Calculated properties

amorphous In-Ga oxide (In:Ga = 3:1), In atom (bonded to 5 O; 3.77 Å from the defect) at an O vacancy (charge 0; the missing O was bonded to 3 In; nearest metals In at 1.7 Å, In at 2.0 Å, In at 2.1 Å, In at 3.7 Å and In at 3.7 Å) by HSE06 on r2SCAN geometries (remark: such values missed their lab check, which had only other elements; a learned potential made the glass; the structure isn't a minimum in HSE06; it may ionize in a larger cell) -> quadrupole coupling constant C_Q of ¹¹⁵In 149 MHz
single-silanol-terminated (101) surface of α-cristobalite SiO2 with a hydroxyl density of 4.9 nm⁻², etch step (*O)3SiBr + H2O(g) → (*O)3Si(OH) + HBr(g) (H2O replacing Br), computational cell spanning 1.63 nm² in the surface plane by transition-state theory on HSE06-D3(BJ)//r2SCAN+rVV10 with a ωB97M-V cluster correction (remark: r2SCAN+rVV10 missed its lab check on barriers; a higher saddle may lie on the way) -> log10 of the reaction rate per free site in s⁻¹ from the gas phase at 1 Torr and 25 °C -6.9, log10 of the reaction rate per free site in s⁻¹ from the gas phase at 1 Torr and 250 °C -3.5, log10 of the reaction rate per free site in s⁻¹ from the gas phase at 1 Torr and 600 °C -1.5, log10 k (k in s⁻¹, reaction from the adsorbed state, 25 °C) -5.8, log10 k (k in s⁻¹, reaction from the adsorbed state, 250 °C) 1.5, log10 k (k in s⁻¹, reaction from the adsorbed state, 600 °C) 5.3
gaseous ReO2Br, name: bromodioxorhenium by ωB97M-V//ωB97X-D3(BJ) -> ground-state 2S + 1 value 1
vacancy-compensated Gd-doped Hf0.5Zr0.5O2 (monoclinic, P21/c) with 12.5% Gd on cation sites and 3.12% vacancies on O sites, on a (001) polar-phase template at -2% epitaxial strain, in its own energetically favored orientation, one Hf14Zr14Gd4O62 quasirandom configuration by LDA (remark: not checked against measurements) -> pseudocubic lattice parameter, shortest axis 4.943 angstrom, intermediate pseudocubic lattice parameter 5.102 angstrom, largest pseudocubic lattice parameter 5.358 angstrom
Ge-H scission by F⁻(aq) (SiGe model cluster: GeH(SiH3)F-H), 3 additional explicit H₂O, etchant at 1 mol L⁻¹, associative reaction path by LC-ωPBE-D3(BJ)/SMD//B3LYP-D4 (remark: this method missed its lab check; the change with temperature is unreliable; ωB97M-V's barriers for Ge and SiGe are far above those from measured etch rates) -> per-bond log10 TST rate (rate in s⁻¹) for 1 M etchant at T = 80 °C -10.5
gas-phase reaction Mo(MeCp)(CO)2(NO) → Mo(MeCp)(CO)(NO) + CO by ωB97M-V//PBE0-D3(BJ) (remark: this method missed its lab check) -> reaction enthalpy for bond cleavage at 298 K 198.0 kJ/mol, ΔG (298 K, 1 bar) 153 kJ/mol, ΔG (500 K, 1 bar) 120 kJ/mol, ΔG (700 K, 1 bar) 88 kJ/mol
wurtzite AlN with Ca on 25% of the cation sites and Ta on 12.5% of the cation sites, stress-free, one quasi-random Al30Ca12Ta6N48 cell, single domain by LDA (remark: the same calculation in r2SCAN+rVV10 missed its lab check) -> d33 27.6 pm/V, d31 -8.7 pm/V, d15 -4.7 pm/V, effective piezoelectric coefficient d33,f of a clamped film along c 16.05 pm/V
bare Ru(0001), reaction Hf(MeCp)2Me(OMe) → C14H19HfO* + H* (by C-H scission; Hf(MeCp)2Me(OMe) = methoxo(methyl)bis(methylcyclopentadienyl)hafnium) at a full inhibitor layer of acetylacetone (enol) (bound by Hacac → C5H7O2* + ½ H2; 2.5 per nm²), less one molecule per cell,, 1.57 nm² cell by r2SCAN+rVV10 -> C–H distance between the reacting atoms in the transition state 1.60 angstrom, H–Ru distance between the reacting atoms in the transition state 1.62 angstrom, C–Ru distance between the reacting atoms in the transition state 2.11 angstrom
the aqueous reaction H2O + SiH2(OH)(SbH2) → SiH2(OH)2 + SbH3, undissociated molecules at 1 mol/L in pure water, no explicit solvent by ωB97M-V/SMD//B3LYP-D4 (remark: checked against only a few measurements) -> reaction free energy at 25 °C -86.1 kJ/mol, ΔE_elec of reaction -68.7 kJ/mol
hydroxylated α-Al2O3(0001) with a bridging OH density of 15.3 nm⁻², band of the O-H stretch of hydrogen-bonded OH bonded to two Al and Hf (2 modes per cell) at the reacting site after the step O-H* + HfI4 → O-HfI3* + HI, cell covering 1.4 square nanometres by r2SCAN+rVV10 (remark: such values missed their lab check in r2SCAN+rVV10; the product may have lower forms) -> ω_harm (intensity-weighted mean) 3371 cm⁻¹, harmonic wavenumber after deuteration (H → D) 2455 cm⁻¹
amorphous HfO2 with 6.7 OH/nm², reaction [C6H5S]* + HfCl4 → Cl* + [C6H5S]HfCl3 at a full inhibitor layer of benzenethiol (bound by PhSH + OH* → C6H5S* + H2O; 4.2 per nm²), cell footprint 1.19 nm² by r2SCAN+rVV10 (remark: one patch of a glass that a learned potential made; other bonds change too) -> partial charge of the reacting S atom at the transition state from Bader analysis -0.54 e, partial charge of the reacting Cl atom at the transition state from Bader analysis -0.71 e
In2O3 etching by aqueous HF2⁻ plus NH4⁺ (cluster In(OH)2(H2O)-OIn(OH)2(H2O), In-O bond broken), microsolvated by 3 additional waters, etchant at 1 mol L⁻¹ with its components already associated, alternative to the lowest-energy path found, new group first adds to the metal by r2SCAN-D4/SMD//B3LYP-D4 (remark: this method missed its lab check; the metal has fewer neighbors than in many solids, so may react far more easily than its film; the metal may hold too few waters; ωB97M-V's barriers on metals are below measured ones; forms with a further bridge, which can be much lower, were left out) -> maximum Gibbs energy rise from the reactants or any minimum to a later transition state at 25 °C 55.3 kJ/mol